Simulation summary

We ran GGA-PBEsol on Ca2Cl3F (Pmn2_1) (remark: doubtful: the cell and its end members may not have kept one structure) and found that its enthalpy of mixing ΔH_mix from the Pnma end members CaF2 and CaCl2 is 19.43 meV per atom.